We ran PBEsol on a neutral V interstitial in ScVP2O8 in C2/m (36-atom cell) and found that its total spin moment per cell is 11 μ_B and its largest on-site spin moment is 2.168 μ_B.
When Se substituting for I in ZrVI6 in P-31m (1 in 18) is calculated with r2SCAN (remark: not the ground state), the total spin moment per cell is 8 μ_B and the largest on-site spin moment is 2.636 μ_B.
When a substitutional Y impurity at the Sr site (9-fold site) in Sr4Ti3O10 in I4/mmm (25% Y) is calculated with r²SCAN+rVV10 (remark: doubtful), the total spin moment per cell is 0.360 μ_B and the largest on-site spin moment is 0.131 μ_B.
We ran LDA on a substitutional Ti impurity at the Cd site in wurtzite CdSe (5.56% Ti) (remark: doubtful: the moment doesn't fit the electron count, so bands are partly filled on this k-mesh) and found that its total spin moment per cell is 1.75 μ_B and its largest on-site spin moment is 1.661 μ_B.
We ran rVV10 on a substitutional Ga impurity at the Mg site (6-fold site) in Mg2SiO4 in Cmc21 (1 in 12) and found that its total spin moment per cell is 0.947 μ_B and its largest on-site spin moment is 0.382 μ_B.
We ran BEEF-vdW on a substitutional Zr impurity at the Ga site in GaS in R-3m (1 in 14) and found that its total spin moment per cell is 0.995 μ_B and its largest on-site spin moment is 0.531 μ_B.
We ran r2SCAN on a substitutional Cr impurity at the Zn site in ZnTe in P6422 (1 in 12) and found that its total spin moment per cell is 4 μ_B and its largest on-site spin moment is 3.859 μ_B.
When a neutral Al self-interstitial in TaCrAlC in P-6m2 (32-atom cell) is calculated with PBEsol (remark: doubtful), the total spin moment per cell is 4.519 μ_B.
When a substitutional H impurity at the O site (site 2 of 5) in SiO2 in Cmc21 (1 in 16) is calculated with r²SCAN+D3(BJ)-ATM, the total spin moment per cell is 1 μ_B and the largest on-site spin moment is 0.099 μ_B.
When a substitutional Sb impurity at the Se site in SrCuSeF in P4/nmm (1 in 8) is calculated with PBEsol (remark: doubtful), the total spin moment per cell is 0.330 μ_B and the largest on-site spin moment is 0.047 μ_B.
When a substitutional P impurity at the O site in BaSr2GaO4F in I4/mcm (1 in 16) is calculated with r²SCAN+rVV10, the total spin moment per cell is 1 μ_B and the largest on-site spin moment is 0.366 μ_B.
We ran TPSS on a neutral Al vacancy (next to 3 As and 1 Sb) in Al6PAs4Sb in Pm (24-atom cell) (remark: doubtful) and found that its total spin moment per cell is 0.012 μ_B and its largest on-site spin moment is 0.003 μ_B.
When a neutral W vacancy (site 2 of 3) in WSe2 in P-6m2 (36-atom cell) is calculated with r²SCAN+rVV10 (remark: doubtful: the moment doesn't fit the electron count, so bands are partly filled on this k-mesh), the total spin moment per cell is 0.629 μ_B and the largest on-site spin moment is 0.087 μ_B.
We ran PBEsol on a substitutional F impurity at the O site (site 1 of 2) in Mn2InTaO6 in R3 (1 in 24) (remark: doubtful) and found that its total spin moment per cell is 0.381 μ_B and its largest on-site spin moment is 4.115 μ_B.
When a substitutional Pb impurity at the Sb site in half-Heusler ZrRhSb (25% Pb) is calculated with LDA (remark: doubtful), the total spin moment per cell is 0.000 μ_B and the largest on-site spin moment is 0.000 μ_B.
We ran PBEsol+D3 on a substitutional Ga impurity at the Cd site in Mg3CdS4 in P-43m (1 in 8) (remark: doubtful: the moment doesn't fit the electron count, so bands are partly filled on this k-mesh) and found that its total spin moment per cell is 0.750 μ_B and its largest on-site spin moment is 0.230 μ_B.
We ran r²SCANh on a substitutional Sr impurity at the La site in MgLa2ZrO6 in P21/c (1 in 8) and found that its total spin moment per cell is 1 μ_B.
We ran r2SCAN on a neutral Yb vacancy in YbNi4Au in F-43m (24-atom cell) (remark: doubtful; 4f moments left out) and found that its total spin moment per cell is 9.616 μ_B.
When a substitutional C impurity at the N site (next to 3 Al and 1 In) in InAl4N5 in I-4 (1 in 20) is calculated with r²SCAN+D3(BJ)-ATM (remark: doubtful: the cell isn't fully relaxed), the total spin moment per cell is 1 μ_B and the largest on-site spin moment is 0.415 μ_B.
When a substitutional In impurity at the Hf site in HfV2MoO10 in Pmn21 (1 in 4) is calculated with PBEsol, the total spin moment per cell is 0.997 μ_B and the largest on-site spin moment is 0.101 μ_B.
We ran HLE16 on a substitutional Pb impurity at the vanadium site in Cs2VBr6 in Fm-3m (1 in 4) and found that its total spin moment per cell is 2.997 μ_B and its largest on-site spin moment is 1.919 μ_B.
When a substitutional Zr impurity at the Bi site in Ca2BiTaO6 in R-3 (1 in 4) is calculated with PBEsol (remark: doubtful), the total spin moment per cell is 0.327 μ_B and the largest on-site spin moment is 0.036 μ_B.
When a neutral Cs self-interstitial in CsHgAlF6 in P312 (27-atom cell) is calculated with PBEsol, the total spin moment per cell is 1 μ_B and the largest on-site spin moment is 0.334 μ_B.
We ran r2SCAN on a substitutional N impurity at the O site (site 1 of 3) in Ca2HfPbO6 in P21/c (1 in 24) and found that its total spin moment per cell is 1 μ_B and its largest on-site spin moment is 0.740 μ_B.
When a neutral Cs vacancy in CsKO2 in C2/c (32-atom cell) is calculated with PBEsol, the total spin moment per cell is 1 μ_B.
When a substitutional Cu impurity at the Co site in CoSnF6 in R-3 (1 in 4) is calculated with PBEsol+U, the total spin moment per cell is 10 μ_B and the largest on-site spin moment is 2.814 μ_B.
We ran LDA on a neutral Al vacancy in RbKAlF5 in Pmmm (32-atom cell) and found that its total spin moment per cell is 2.997 μ_B and its largest on-site spin moment is 0.517 μ_B.
We ran r2SCAN on a neutral H vacancy in RbH in Pm-3m (32-atom cell) and found that its total spin moment per cell is 1 μ_B and its largest on-site spin moment is 0.014 μ_B.
When Pt substituting for P in CuPN2 in I-42d (10% Pt) is calculated with r2SCAN, the total spin moment per cell is 1 μ_B and the largest on-site spin moment is 0.177 μ_B.
When a neutral La self-interstitial in CaLa2RuO6 in P21/c (40-atom cell) is calculated with r²SCAN+D3(BJ), the total spin moment per cell is 5 μ_B and the largest on-site spin moment is 1.256 μ_B.
When a substitutional Nb impurity at the Cu site in CuAlTe2 in I-42d (1 in 8) is calculated with PBEsol+SOC, the total spin moment per cell is 3.978 μ_B, the largest on-site spin moment is 1.958 μ_B and the maximum absolute site-resolved orbital moment m_orb is 0.039 μ_B.
We ran r²SCAN+D3(BJ)-ATM on a neutral P vacancy in RbPS3 in Immm (40-atom cell) and found that its total spin moment per cell is 1 μ_B and its largest on-site spin moment is 0.247 μ_B.